HSE06+rVV10 on r²SCAN+rVV10 geometries gives one Nb atom on free-standing monolayer h-BN with a divacancy (remark: the same calculation in r2SCAN+rVV10 missed its lab check) a binding energy (at its deepest site, against the free atom, positive if bound) of 9.36 eV, an energy relative to the free atom (at the transition state for passing through) of -8.24 eV, an energy relative to an adatom on the pristine sheet (at its deepest site) of -8.44 eV and an energy relative to an adatom on the pristine sheet (at the transition state for passing through) of -7.32 eV. CCSD(T)//ωB97X-D3(BJ) gives gaseous Ir(C2H4)2 (name: bis(ethylene)iridium) (remark: not checked against measurements) a vertical ionization energy of 7.64 eV, an adiabatic electron affinity of 0.97 eV and an anion vertical detachment energy of 1.48 eV. harmonic transition-state theory on rev-vdW-DF2 predicts that C$_2$H$_4$* → 2 CH$_2$* on Al/Sc-terminated Al$_3$Sc(111) (remark: this method missed its lab check on barriers) has a log10 of the forward rate constant in s⁻¹ (200 °C) of 0.4, a log10 of the forward rate constant in s⁻¹ (300 °C) of 2.7, a log10 of the forward rate constant in s⁻¹ (400 °C) of 4.4, a log10 of the backward rate constant in s⁻¹ (300 °C, per site at unit coverages) of -2.8 and a log10 of the reaction probability per collision from the gas (300 °C) of -5.6. r²SCAN+rVV10 on rescaled PBEsol geometries gives cleavage through a sheet of Se on Co sites in the (0001) plane of Co (P63/mmc) (4.78 Se per nm² or 1 per 4 primitive cells of the plane, neutral cell, cut between atomic planes 1.98 Å apart) (remark: not checked against measurements) a change in the rigid work of separation per Se atom (from the pure crystal's) of -2.10 eV, a peak traction (in rigid separation, estimated at PBEsol's peak opening) of 23.4 GPa and a relative change in the peak traction (from the pure crystal's, estimated at PBEsol's peak opening) of -36.5 %. transition-state theory on optB88-vdW//r²SCAN+rVV10 gives the reaction benzotriazole → C6H4N3* + H* (by N-H scission, opening one of the surface's Si-N bonds) on amorphous Si$_3$N$_4$ surface with 4.3 NH$_2$ nm⁻² and 4.3 NH nm⁻² (1.16 nm² cell, gas at 10 Pa) (remark: r2SCAN+rVV10 missed its lab check on sticking probabilities; its edge-sharing tetrahedra may be unusually reactive; one patch of a glass that a learned potential made; the product can fall back, so it assumes a further step that takes 1 s; the slab has a lower form; with estimated vibrations) a log10 of the net rate per site in s⁻¹, ignoring competing reactions (150 °C) of -3.6, a log10 of the net rate per site in s⁻¹, ignoring competing reactions (250 °C) of -5.1, a log10 of the net rate per site in s⁻¹, ignoring competing reactions (350 °C) of -6.4 and a log10 of the net rate per site in s⁻¹, ignoring competing reactions (450 °C) of -7.4. rev-vdW-DF2 gives SiClF$_3$ adsorbed on tetragonal MoSi$_2$(110) with mixed Mo/Si termination a zero-point energy change on adsorption of 0.02 eV, a net Bader charge on the adsorbate of -0.07 e, a work function change on adsorption (one adsorbate per 1.25 nm²) of -0.17 eV and a highest harmonic wavenumber of the adsorbate of 968 cm-1. B2GP-PLYP-D3(BJ)//ωB97X-D3(BJ) predicts that ion-pair dissociation of gaseous AlS into Al⁺ and S⁻ by electron impact (remark: not checked against measurements) has a thermochemical threshold energy at 0 K of 8.02 eV. transition-state theory with Eckart tunneling on PBE0-D3(BJ)//ωB97X-D3(BJ) gives the bimolecular gas-phase insertion step SiH$_2$ + SiBr$_4$ → SiH$_2$BrSiBr$_3$ (remark: the same calculation in ωB97M-V missed its lab check on rates; overstated, as the saddle lies below the reactants; may be far slower at low pressure) a log10 of the rate constant in cm³ molecule⁻¹ s⁻¹ (100 °C, high-pressure limit) of -9.5, a log10 of the rate constant in cm³ molecule⁻¹ s⁻¹ (200 °C, high-pressure limit) of -10.0, a log10 of the rate constant in cm³ molecule⁻¹ s⁻¹ (300 °C, high-pressure limit) of -10.5 and a log10 of the rate constant in cm³ molecule⁻¹ s⁻¹ (400 °C, high-pressure limit) of -10.9. LAK with a full core hole on r²SCAN geometries predicts that an O atom (neighbours Zn at 1.95 Å (which has 4 O), Zn at 1.96 Å (4 O), Zn at 2.05 Å (4 O), In at 2.23 Å (6 O); 2.9 Å from the defect) at an O vacancy (charge +2; the missing O was bonded to 2 In and 2 Zn; nearest metals In at 2.0 Å, Zn at 2.3 Å, Zn at 2.3 Å, In at 3.0 Å and Zn at 3.4 Å) in amorphous multicomponent oxide with In, Ga and Zn cations in a mole ratio of 3:1:1 (1 eV broadening, energy scale calibrated to ZnO's measured peak) (remark: such values missed their lab check; a learned potential made the glass; includes a lasting rearrangement of the glass) has an onset of the O K-edge absorption (where the cross-section reaches 0.25 Mb) of 531.96 eV, a centroid of the O K-edge absorption (over 528 to 548 eV) of 538.47 eV, a peak energy of the O K-edge absorption (1st of 4 peaks) of 534.5 eV, a peak energy of the O K-edge absorption (2nd of 4 peaks) of 538.1 eV, a peak energy of the O K-edge absorption (3rd of 4 peaks) of 541.5 eV and a peak energy of the O K-edge absorption (4th of 4 peaks) of 544.3 eV. B3LYP-D4/C-PCM gives the first transition state for cleavage of the Zr–O bond in the ZrO$_2$ cluster model Zr(OH)$_2$F-OZr(OH)$_3$ by HF$_2$⁻ in aqueous solution (3 further explicit waters, etchant at 1 mol/L, a path on which the metal first binds the new group; at this point: Zr-F forms) a Zr-O distance (bond to the leaving group) of 2.124 Å, a magnitude of the imaginary frequency of 120 cm-1, a Zr-F distance (forming bond) of 2.994 Å and an angle between the forming bond and the bond to the leaving group of 81 degrees. r²SCAN+rVV10//rev-vdW-DF2 gives adsorbed SiO on Al/Ir-terminated IrAl(110) (remark: the same calculation in rev-vdW-DF2 missed its lab check; a pose that displaces a surface atom is lower) an adsorption energy (negative if bound) of -3.27 eV and a formation energy (against H2O(g), SiH4(g) and H2(g)) of -1.52 eV. r²SCAN+rVV10 gives the reaction O-H* + Si2Cl6 → O-SiCl3* + SiHCl3 on a-SiO$_2$ with a surface OH coverage of 4.1 per nm² (1.45 nm² cell) (remark: one patch of a glass that a learned potential made; the slab has a lower form) a length of the new Si-O bond in the product of 1.60 Å. r²SCAN+rVV10 predicts that ZnO (wurtzite), Li content 25% and In content 25% of cation sites (stress-free, one quasi-random Zn24Li12In12O48 cell) has a density of 5.439 g/cm³, an effective polar phonon frequency (perpendicular to c) of 341 cm-1 and an effective polar phonon frequency (along c) of 291 cm-1. r²SCAN with half a core hole gives an O atom (of a hydroxyl; neighbours Ga at 1.87 Å (which has 4 O), Zn at 1.93 Å (4 O); H at 1.012 Å; 1.01 Å from the defect) at interstitial H (charge +1; as a hydroxyl; nearest metals Zn at 2.3 Å, Ga at 2.4 Å, Ga at 2.7 Å, Zn at 2.9 Å and Zn at 3.1 Å) in amorphous In-Ga-Zn oxide (In:Ga:Zn = 1:1:2) (1 eV broadening, energy scale calibrated to ZnO's measured peak) (remark: such values missed their lab check; a learned potential made the glass; includes a lasting rearrangement of the glass) an onset of the O K-edge absorption (where the cross-section reaches 0.25 Mb) of 533.89 eV, a centroid of the O K-edge absorption (over 528 to 548 eV) of 540.41 eV, a peak energy of the O K-edge absorption (1st of 2 peaks) of 537.7 eV and a peak energy of the O K-edge absorption (2nd of 2 peaks) of 541.6 eV. PBE0-D3(BJ)/SMD//B3LYP-D4 predicts that H$_3$O⁺-mediated Si–N bond hydrolysis in Si(CH$_3$)$_3$–NHSiH$_3$ (SiCN cluster model) in aqueous solution (3 further explicit waters, etchant at 1 mol/L, associative path) (remark: this method missed its lab check; the change with temperature is unreliable; ωB97M-V's Si-N barriers are far below those from measured etch rates) has a log10 of the Eyring rate per bond in s⁻¹ (80 °C, 1 mol/L of etchant) of 5.6 and a log10 of the Eyring rate per bond in s⁻¹ (160 °C, 1 mol/L of etchant) of 5.3. r²SCAN ΔSCF on r²SCAN+rVV10 geometries predicts that a surface Hf atom (bonded to 6 O, and to Cl of the adsorbate; 3.1 Å below the adsorbate-free surface's top heavy atom) beside the adsorbed product of the step O-H* + HfCl4 → O-HfCl3* + HCl on amorphous HfO2 with 6.7 OH per nm² (coverage 0.84 per nm²) (remark: its lab check passed, but had no case like this; one small patch, and a learned potential made the glass; the product may have lower forms; less sure for a transition metal in a compound) has a core-level Hf 4f7/2 binding-energy shift (relative to the substrate's own line) of 0.54 eV, an initial-state part of the Hf 4f7/2 shift (relative to the substrate's own line) of 0.48 eV and a final-state (screening) part of the Hf 4f7/2 shift (relative to the substrate's own line) of 0.06 eV.